Al4 Ga1 In1 N6 (#156), +1.6% (11-20) biaxial strain / PBEsol / hole effective mass m_h* harmonically averaged over directions: 0.714 m_0 / E_strained − E_unstrained: 6.566 meV/atom / ⟨σ_∥⟩ (tension positive): 5.854 GPa
Al1 C1 Hf1 Ta1 (#164) / PBEsol / DOS near E_F (about ±0.2 eV): 0.308 states/eV per atom
H2ZnSO5 (P-1), -2.4% biaxial strain in the (100) plane / r2SCAN / hole effective mass m_h* harmonically averaged over directions: 1.871 m_0 / E_strained − E_unstrained: 6.014 meV/atom / ⟨σ_∥⟩ (tension positive): -3.726 GPa
ordered Sn0.25Ge0.75 (#115), ordered variant in Pmm2 / LDA / DOS near E_F (about ±0.4 eV): 0.083 states/eV per atom
Hf1 O5 W1 (#26) / r2SCAN / calculated VBM–CBM gap: 2.61 eV
Ba3 Ge1 O5 (#140), +1% (001) biaxial strain / PET-OMat-S (machine-learned potential) / E_strained − E_unstrained: 0.967 meV/atom / ⟨σ_∥⟩ (tension positive): 0.862 GPa
HfZrCl8 (P2), +1.5% biaxial strain in the (001) plane / GLLB-SC / calculated VBM–CBM gap: 6.04 eV
Mg1 Mn1 O1 S1 (#8), [100] axis strained uniaxially by +2.4% / PBE / atomic volume: 14.2 Å^3/atom
Co1 Ru1 (#166) / PBEsol (remark: not the ground state; doubtful) / magnetic moment: 0.28 μB/atom
Mo1 Re1 Se4 (#187), 3 GPa / r2SCAN / DOS near E_F (about ±0.2 eV): 0.472 states/eV per atom
Fe1 Se1 (#194), FM ordering / PBEsol / DOS near E_F (about ±0.4 eV): 1.050 states/eV per atom / spin polarisation near the Fermi level: -31.51 % / largest on-site spin moment: 1.782 μB
CsCl-type ScAl, -1% (001) biaxial strain / optB88-vdW / atomic volume: 19.1 Å^3/atom
O8 Ti3 V1 (#8), -3% equibiaxial strain in (001), other strain components zero / PBEsol / largest on-site spin moment: 0.584 μB / E_strained − E_unstrained: 31.50 meV/atom / ⟨σ_∥⟩ (tension positive): -15.07 GPa
monoclinic ZnWO4, [100] axis strained uniaxially by -1.5% / PBEsol / longest Zn bond length in the first coordination shell: 2.181 Å / average Poisson strain: 0.492 %
O5 Pb2 W1 Zn1 (#156) / rev-vdW-DF2 / DOS near E_F (about ±0.2 eV): 0.474 states/eV per atom
Ba2SrCo3O6 (P6322) / PBE+U / length of lattice vector a: 6.605 Å / lattice parameter c: 11.71 Å
SnGe4SeTe4 (Cm), -1% biaxial strain in the (100) plane / r2SCAN+rVV10 / longest Ge bond length in the first coordination shell: 3.134 Å / strain along the (100) plane normal: 0.847 %
Bi2 S3 Sb1 (#164) / PET-OMat-S (machine-learned potential) / elastic constant C11: 102.5 GPa / elastic constant C12: 84.56 GPa / elastic constant C13: 47.31 GPa / elastic constant C33: 54.25 GPa / elastic constant C44: 24.76 GPa
Cd1 Pb1 Se2 (#160) / LDA / atomic volume: 32.5 Å^3/atom
Ir2 Si2 Th1 (#129), -1.5% (001) biaxial strain / r2SCAN (remark: without LO-TO splitting) / top zone-centre optical mode: 432 cm-1
As3 In3 Sr2 (#99) / PBEsol / atomic volume: 25.6 Å^3/atom
Pt3 Se4 Te2, 2D form, both in-plane lattice constants changed by +1% / PET-OMat-S (machine-learned potential) / E_strained − E_unstrained: 2.057 meV/atom / average in-plane stress (tensile positive): 2.224 N/m
ordered InGa0.5Al0.5Se3 (#146) / PBE / bulk modulus B: 61 GPa
AlB3N4 (Pmm2) / PBE+D3(BJ) / heat of formation: -0.85 eV per atom
Al1 Ga1 Sr1 Te4 (#23) / MACE-MPA-0 (machine-learned potential) / softest optical mode frequency at q = 0 (negative if unstable): 28.88 cm-1
α-PbO2-type GeO2 / WC / heat of formation: -1.61 eV per atom; vs experiment: GeO2 (phase not stated): formation enthalpy -138.7 kcal/mol (crystalline)
W4Se5Te3 (P3m1) / PBE+D3(BJ) / atomic volume: 21.4 Å^3/atom
Al1 Ga5 N6 (#157), +0.75% (0001) biaxial strain / PBE / static dielectric constant κ: 10.7
Ge1 Ni1 Si1 Ti1 (#6), -0.8% (001) biaxial strain / PBEsol / length of lattice vector a: 5.895 Å / unit-cell parameter b: 2.860 Å / lattice parameter c: 6.554 Å / density: 6.231 g/cc / average nearest-neighbor distance: 2.404 Å / shortest Ti–neighbor distance in the first coordination shell: 2.561 Å
Ti4CN3 (Pmmm), at 3 GPa / MACE-MPA-0 (machine-learned potential) / atomic volume: 9.6 Å^3/atom
Pb3 Si3 Sn2 (#8) / PET-OMat-S (machine-learned potential) / heat of formation: 0.34 eV per atom
L1₁-ordered PtCu, 12 GPa / PBEsol / DOS near E_F (about ±0.2 eV): 0.396 states/eV per atom / Fermi velocity averaged over the Fermi surface: 7.796 10⁵ m/s / relative enthalpy ΔH (vs. CsCl-type): -57.74 meV/atom